Computed values

At the AM05 level, RuTiLiP (F-43m, #216) shows a calculated energy gap of 0.88 eV.
According to PET-OMat-S (machine-learned potential), AgZnSb (P4/nmm, #129) has a V/N of 20.9 Å^3/atom.
According to DFT-LDA, Ta2NbAsP2 (Cc) has a formation energy per atom of -0.92 eV atom⁻¹.
At the r2SCAN meta-GGA level, AlAuF<sub>6</sub> (R-3, #148) (remark: doubtful: a missing or small moment may come from starting with too little spin, or none) shows a DOS within ~0.2 eV of E<sub>F</sub> of 1.274 states/eV per atom.
At the SOGGA11 level, Hf4InAl (P-6m2) (on the lattice of Sc4InAl) shows a calculated energy gap of 0.00 eV.
At the HSE06 hybrid DFT level, AlBN<sub>2</sub> (P-4m2, #115) (-0.75% isotropic strain within the (110) plane) shows a calculated energy gap of 4.38 eV.
According to DFT (PBEsol), GaIn<sub>2</sub>YN<sub>4</sub> (Pm, #6) has an isotropic aggregate V<sub>S</sub> of 2.761 km s⁻¹ and a Debye temperature from elastic constants of 375.6 K.
At the HSE06 hybrid DFT level, Cs<sub>3</sub>P (P6/mmm, #191) shows a calculated energy gap of 0.00 eV.
At the DFT (PBEsol) level, Au<sub>2</sub>SrBa (P4/mmm, #123) shows a V/N of 28.2 Å^3/atom.
At the HSE06 hybrid DFT level, PtFe<sub>2</sub> (Cmmm, #65) shows a DOS within ~0.2 eV of E<sub>F</sub> of 0.397 states/eV per atom, a spin polarisation in the vicinity of the Fermi level of -54.37 % and a highest spin magnetic moment among all atomic sites of 3.406 Bohr magnetons.
At the WC level, GaAuCaBa (R3m, #160) (lattice fixed to that of BaCaIrGa) (remark: doubtful) shows an average v<sub>F</sub> of 3.106 10⁵ m/s.
According to DFT (PBEsol), Al<sub>3</sub>PAs<sub>2</sub> (P6<sub>3</sub>mc, #186) (uniaxially strained by -2% along [1-100]) has a softest optical mode frequency at q = 0 (negative if unstable) of 43.40 cm^-1, an average κ<sub>L</sub> at room temperature of 37.12 W/mK, a lattice thermal conductivity perpendicular to the c axis at room temperature of 41.53 W/mK, a c-axis lattice thermal conductivity at room temperature of 28.30 W/mK and a mean phonon thermal conductivity κ<sub>ph</sub> at room temperature, excluding phonon-isotope scattering of 37.12 W/mK.
According to r2SCAN+SOC, AgPt<sub>2</sub>Zr (P4/mmm, #123) has a V/N of 17.2 Å^3/atom.
According to HSEsol, InCuSn (F-43m) has a bulk modulus K of 73 GPa.
According to BEEF-vdW, MoW<sub>4</sub>Ta<sub>2</sub> (R-3m, #166) has a calculated energy gap of 0.00 eV.
According to r2SCAN meta-GGA, LiRhIn2 (Fm-3m) (remark: doubtful: two programs disagree under PBEsol) has an electron-phonon coupling constant λ of 0.373.
According to AM05, AlCo<sub>3</sub>Mn<sub>2</sub> (Cmmm, #65) has a calculated energy gap of 0.00 eV.
At the optB86b-vdW level, VTiS<sub>3</sub>Se (Cm, #8) shows a DOS within ~0.2 eV of E<sub>F</sub> of 0.533 states/eV per atom, a spin polarisation in the vicinity of the Fermi level of 56.57 % and a highest spin magnetic moment among all atomic sites of 0.898 Bohr magnetons.
At the HSE06 hybrid DFT level, Zn<sub>5</sub>Cu (R32, #155) shows a V/N of 14.1 Å^3/atom.
According to DFT (PBEsol), GaZr<sub>6</sub>Ge (P-6m2, #187) (remark: without LO-TO splitting) has an ω<sub>max</sub>(Γ) of 231 cm^-1.
At the vdW-DF-cx level, CoNiMn2 (P4/mmm) shows a calculated energy gap of 0.00 eV.
According to HSE06 hybrid DFT, MgSe<sub>2</sub> (Pnnm, #58) (remark: without LO-TO splitting) has an ω<sub>max</sub>(Γ) of 292 cm^-1.
According to r2SCAN meta-GGA, GaYN<sub>2</sub> (P-4m2, #115) (+1% [100] uniaxial strain, lateral dimensions fixed) has an E<sub>strain</sub> of 0.961 meV per atom and a uniaxial tensile stress (negative in compression) of 2.274 GPa.
According to r2SCAN meta-GGA, Zn<sub>2</sub>LuSbSO<sub>5</sub> (P1, #1) has a calculated smallest valence-to-conduction band gap at the same k-point of 1.943 eV.
At the DFT-LDA level, ScBiO<sub>2</sub>S (P4mm, #99) shows a conduction-band effective mass of 0.30 mₑ.
At the PET-OMat-S (machine-learned potential) level, Sr<sub>5</sub>Se<sub>4</sub>Te (Immm, #71) (uniaxially strained by +2.4% along [001]) shows a V/N of 33.0 Å^3/atom.
According to r2SCAN meta-GGA, Sn<sub>2</sub>Zn<sub>2</sub>Cu<sub>4</sub>Se<sub>7</sub>S (P1, #1) has a theoretical density of 5.525 g/cm³, an average nearest-neighbor distance ⟨d<sub>NN</sub>⟩ of 2.394 Å, a lattice constant a of 6.594 Å, a cell length b of 6.918 Å, a cell length c of 7.954 Å and an average distance from S to its 4 nearest neighbors of 2.349 Å.
At the HSE06 hybrid DFT level, AgHI<sub>2</sub> (I4/mcm, #140) (lattice fixed to that of KHI<sub>2</sub>) shows a calculated smallest valence-to-conduction band gap at the same k-point of 1.936 eV.
At the r2SCAN meta-GGA level, HfPbSe<sub>3</sub> (P-1, #2) shows a V/N of 28.7 Å^3/atom.
According to DFT (PBEsol), Ru4RhAl (P-6m2) has a bulk modulus K of 285 GPa.
At the DFT (PBEsol) level, MgHg2ZnTe4 (Pmm2) (on the lattice of CdHg2ZnTe4) shows a calculated smallest valence-to-conduction band gap at the same k-point of 0.304 eV.
According to HSEsol, MoWTa<sub>4</sub> (P4/mmm, #123) (remark: without LO-TO splitting) has an ω<sub>max</sub>(Γ) of 223 cm^-1.